DFT results

[DFT-r2SCAN] CaNiSi2 (Cmcm), (100) surface, no spin: work function = 3.62 eV
[DFT-HSE06] AlAsI4Br2 (P-1): theoretical band gap = 2.77 eV
[r2SCAN, averaged at 300 K, over all directions] CaGeO3 (I41/a): mean hole mass = 7.80 mₑ
[DFT-r2SCAN] (101)-oriented F6MgZn2 surface (P42/mnm): surface energy = 0.74 J/m2